DFT results

Within DFT-PBEsol, the (110) surface of Mo2Pd3 (I4/mmm) (5.8 Å film) is found to have an electronic DOS in a window of about ±0.2 eV centered on the Fermi energy of 1.133 states/eV per atom.
A (100) slab of Mg₂Ag₂In (about 8 Å thick (on the ordered crystal's own axes)) was studied in HISS, where its electronic DOS in a window of about ±0.2 eV centered on the Fermi energy equals 0.353 states/eV per atom.
Within DFT-PBEsol, the (11-20) surface of Ta3TiC4 (R-3m) (7.8 Å film) is found to have an electronic DOS in a window of about ±0.2 eV centered on the Fermi energy of 0.351 states/eV per atom.
Within DFT-r2SCAN, TaPt (#51) is found to have an electronic DOS in a window of about ±0.2 eV centered on the Fermi energy of 0.754 states/eV per atom and an average band velocity magnitude at E_F of 4.185 10⁵ m/s.
Within DFT-PBEsol, the (001) surface of W2P3 (C2/m) (7.6 Å film) is found to have an electronic DOS in a window of about ±0.2 eV centered on the Fermi energy of 0.620 states/eV per atom.
The (001) surface plane of Ag₂Cu₃Al₂ (#12) (6.9 Å film) was studied in DFT-r2SCAN, where its electronic DOS in a window of about ±0.2 eV centered on the Fermi energy equals 0.243 states/eV per atom.
Within OFR2, a (001) slab of CaLaSi₂ (about 13 Å thick (on the ordered crystal's own axes), with Ge for the outermost Si) is found to have an electronic DOS in a window of about ±0.2 eV centered on the Fermi energy of 0.465 states/eV per atom.
Within mBEEF, a (001) film of VFe2Pt2 (about 8 Å thick ({110} on the underlying tetragonal axes)) (remark: doubtful) is found to have an electronic DOS in a window of about ±0.2 eV centered on the Fermi energy of 0.705 states/eV per atom, a spin polarization near E_F of -42.93 % and a maximum local spin moment of 3.080 μ_B.
Within r²SCAN+SOC, the (10-10) surface plane of Mg₃Y₃IrZn₂ (#189) (12.3 Å film) is found to have an electronic DOS in a window of about ±0.2 eV centered on the Fermi energy of 0.957 states/eV per atom.
Within r²SCAN+SOC, InB2P2As (P3m1) is found to have an electronic DOS in a window of about ±0.2 eV centered on the Fermi energy of 0.107 states/eV per atom.
The (001) surface plane of WPd₁₂ (#204) (3.7 Å film) was studied in vdW-DF3-opt2, where its electronic DOS in a window of about ±0.2 eV centered on the Fermi energy equals 1.319 states/eV per atom.
The (10-10) surface plane of Mg₃Y₃Ir₂Au (#189) (19.1 Å film) was studied in DFT-r2SCAN, where its electronic DOS in a window of about ±0.2 eV centered on the Fermi energy equals 0.580 states/eV per atom.
The (110) surface plane of Mg₅Hf₃ (#123) (11.0 Å film) was studied in DFT-r2SCAN, where its electronic DOS in a window of about ±0.2 eV centered on the Fermi energy equals 0.686 states/eV per atom.
The (110) surface of TiTaMoIr (F-43m) (6.6 Å film) was studied in BEEF-vdW, where its electronic DOS in a window of about ±0.2 eV centered on the Fermi energy equals 0.910 states/eV per atom.
Au4Sn2Bi3 (C2/m) was studied in r²SCAN+SOC, where its electronic DOS in a window of about ±0.2 eV centered on the Fermi energy equals 0.446 states/eV per atom.
Within DFT-HSE06, the (100) surface plane of Ru₅Ir₄ (#139) (4.0 Å film) is found to have an electronic DOS in a window of about ±0.2 eV centered on the Fermi energy of 0.825 states/eV per atom.
The (11-20) surface of RuCoNi2 (R-3m) (5.1 Å film) was studied in DFT-HSE06, where its electronic DOS in a window of about ±0.2 eV centered on the Fermi energy equals 0.299 states/eV per atom, its spin polarization near E_F equals -8.34 % and its maximum local spin moment equals 2.261 μ_B.
Within DFT (LDA), the (100) surface plane of Zr₂AuGe₂ (#127) (13.6 Å film) is found to have an electronic DOS in a window of about ±0.2 eV centered on the Fermi energy of 0.574 states/eV per atom.
Within DFT-PBEsol, the (110) surface plane of WPt₅Zn₄ (#123) (5.9 Å film) is found to have an electronic DOS in a window of about ±0.2 eV centered on the Fermi energy of 0.456 states/eV per atom.
Within TM, the (11-20) surface plane of AlB2-type BaGa₂ (#191) (13.1 Å film) is found to have an electronic DOS in a window of about ±0.2 eV centered on the Fermi energy of 0.856 states/eV per atom.
The (100) surface plane of BaCuGe₃ (#107) (4.5 Å film) was studied in DFT-HSE06, where its electronic DOS in a window of about ±0.2 eV centered on the Fermi energy equals 0.502 states/eV per atom.
Within DFT-PBEsol, the (10-10) surface of C14 TiCr2 (P63/mmc) (8.4 Å film) is found to have an electronic DOS in a window of about ±0.2 eV centered on the Fermi energy of 1.147 states/eV per atom.
Within DFT-PBEsol, the (001) surface plane of SrCa₄Au₂ (#11) (8.1 Å film) is found to have an electronic DOS in a window of about ±0.2 eV centered on the Fermi energy of 0.690 states/eV per atom.
Within DFT-r2SCAN, the (10-10) surface plane of GdCuCd (#189) (19.2 Å film) is found to have an electronic DOS in a window of about ±0.2 eV centered on the Fermi energy of 0.743 states/eV per atom, a spin polarization near E_F of 27.53 % and a maximum local spin moment of 7.436 μ_B.